{"formula": "densified form of amorphous SiO2", "case": "one N2 molecule", "xc": "transition-state theory on r²SCAN on r²SCAN+rVV10 geometries", "remark": "not checked against measurements; the glass is a bond-switching model; uncertain by an order of magnitude or more; a real film may be far more permeable", "log10 of the permeability in mol/(m s Pa) (dilute gas, 25 °C, median over 5 cells)": -56.3, "log10 of the permeability in mol/(m s Pa) (dilute gas, 200 °C, median over 5 cells)": -41.2, "log10 of the permeability in mol/(m s Pa) (dilute gas, 400 °C, median over 5 cells)": -33.5, "log10 of the permeability in mol/(m s Pa) (dilute gas, 900 °C, median over 5 cells)": -25.7}